Calculated properties

crystal  case  method  remark  result
second transition state in the aqueous cleavage of the Si-O bond of Si(CH(CH3)2)(OH)2-OSiH3 (a cluster model of a low-k film or a silane's monolayer) by HF2⁻  3 further explicit waters, etchant at 1 mol/L, associative path; at this point: Si-O breaks and H transfer  B3LYP-D4/C-PCM  -  Si-O distance (bond to the leaving group) 1.944 Å; magnitude of the imaginary frequency 125 cm-1
adsorbate-free Cu(111)  O atom (in OH; bonded to H, and to 3 Cu of the surface) of reacted HO2 (split into OH (on Cu) and O (on Cu)), θ = 1.14 nm⁻²  PBEsol ΔSCF on r²SCAN+rVV10 geometries  other products may be lower  core-level O 1s binding energy (from the Fermi level, calibrated to one measured line) 531.27 eV